When LiZn2CoMn2O8 (C222_1) is calculated with r²SCAN+U (remark: the magnetic order is undecided), the largest atomic magnetic moment is 2.60 μ_B, the saturation magnetisation μ_0M_s is 0.51 T and the min(E_non-FM) − EFM is 0.0 meV per magnetic atom.

We ran r²SCAN+U on Cu3FeRh4O9 (C2/m) (remark: the magnetic order is undecided) and found that its total magnetic moment per atom is 0.29 μB/atom.